Simulation summary

Mg6ZnAl intermetallic (space group Cmmm, orthorhombic), Cmmm configuration
functional: vdW-DF2
remark: doubtful: it includes the strain energy of another functional's geometry
energy relative to the P4/mmm order: 1.235 meV/atom

ordered PbSe0.5Te0.5 (space group Imma, orthorhombic)
functional: HSE12
remark: doubtful: it includes the strain energy of another functional's geometry
energy relative to the P4/mmm order: -13.13 meV/atom

Ta2Ag9Ni intermetallic (space group I4/mmm, tetragonal), I4/mmm-ordered, unlike-pair fraction 67%
functional: r2SCAN+rVV10
remark: doubtful: it includes the strain energy of another functional's geometry
energy relative to the P4/mmm order: 22.52 meV/atom

SrLa3Mg4 (space group I4/mmm)
functional: vdW-DF-cx
remark: doubtful: it includes the strain energy of another functional's geometry
energy relative to the P4/mmm order: -4.703 meV/atom

AgGa6Sn intermetallic (space group Amm2, orthorhombic)
functional: r²SCAN
remark: doubtful: it includes the strain energy of another functional's geometry
energy relative to the P4/mmm order: 1.346 meV/atom

InGaSe2 (space group Imma)
functional: HSE
remark: doubtful: it includes the strain energy of another functional's geometry
energy relative to the P4/mmm order: -11.02 meV/atom

HfTa3Nb4 (space group I4/mmm)
functional: GAM
remark: doubtful: it includes the strain energy of another functional's geometry
energy relative to the P4/mmm order: 2.123 meV/atom

Cu9In2Ge (space group I4/mmm), I4/mmm order with 56% unlike pairs
functional: HSE
remark: doubtful: it includes the strain energy of another functional's geometry
energy relative to the P4/mmm order: 4.027 meV/atom

LaAg2AlPb intermetallic (space group I4mm, tetragonal), I4mm-ordered, unlike-pair fraction 100%
functional: GGA-PBEsol
remark: doubtful
energy relative to the P4/mmm order: -24.06 meV/atom

La2AsN (space group Fd-3m, cubic)
functional: HSEsol
remark: doubtful: it includes the strain energy of another functional's geometry
energy relative to the P4/mmm order: -240.4 meV/atom

ordered Hf0.75Zr0.25Fe (space group I4/mmm, tetragonal), I4/mmm-ordered, unlike-pair fraction 50%
functional: r2SCAN-L
remark: doubtful: it includes the strain energy of another functional's geometry
energy relative to the P4/mmm order: 0.394 meV/atom

PdHgIn4 intermetallic (space group R-3m, rhombohedral)
functional: BEEF-vdW
remark: doubtful: it includes the strain energy of another functional's geometry
energy relative to the P4/mmm order: -0.116 meV/atom

ordered Ba0.75Ca0.25S (space group Pm-3m, cubic)
functional: GGA-PBEsol
energy relative to the P4/mmm order: 16.25 meV/atom

TaNbAl6 (space group Amm2)
functional: vdW-DF3-opt2
remark: doubtful: it includes the strain energy of another functional's geometry
energy relative to the P4/mmm order: -0.127 meV/atom

Mg3NbIr4 intermetallic (space group I4_1/amd, tetragonal)
functional: HSE
remark: doubtful: it includes the strain energy of another functional's geometry
energy relative to the P4/mmm order: 9.448 meV/atom

MgZrPd2 intermetallic (space group I-4m2, tetragonal)
functional: HSE
remark: doubtful: it includes the strain energy of another functional's geometry
energy relative to the P4/mmm order: 21.91 meV/atom

Pb4SSeTe2 (space group I4/mmm)
functional: HSE
energy relative to the P4/mmm order: -15.37 meV/atom

MoTlOF2 (space group Imma, orthorhombic), Imma configuration
functional: PET-OMat-S (machine-learned potential)
remark: doubtful: it relaxed to a cell whose proportions differ from the given one's by over 8%
energy relative to the P4/mmm order: -37.56 meV/atom

Pb3CdS4 (lead cadmium sulfide) (space group I4/mmm, tetragonal)
functional: HSE
remark: doubtful: it includes the strain energy of another functional's geometry
energy relative to the P4/mmm order: 7.258 meV/atom

Ir3CuAl4 intermetallic (space group I4/mmm, tetragonal), I4/mmm-ordered, unlike-pair fraction 42%
functional: SevenNet-0 (machine-learned potential)
energy relative to the P4/mmm order: -6.334 meV/atom

Sc3RhCo2 intermetallic (space group I4/mmm, tetragonal), I4/mmm-ordered, unlike-pair fraction 67%
functional: r²SCAN
remark: doubtful: it includes the strain energy of another functional's geometry
energy relative to the P4/mmm order: -30.39 meV/atom

ordered NbW0.25Mo0.75 (space group I4/mmm, tetragonal), I4/mmm-ordered, unlike-pair fraction 50%
functional: OFR2
remark: doubtful: it includes the strain energy of another functional's geometry
energy relative to the P4/mmm order: 0.702 meV/atom

CrPd9Au2 intermetallic (space group I4/mmm, tetragonal), I4/mmm-ordered, unlike-pair fraction 67%
functional: mBEEF
remark: doubtful: it includes the strain energy of another functional's geometry
energy relative to the P4/mmm order: 8.191 meV/atom

Sc4Ru3Pd intermetallic (space group I4_1/amd, tetragonal)
functional: GGA-PBEsol
remark: doubtful
energy relative to the P4/mmm order: 0.438 meV/atom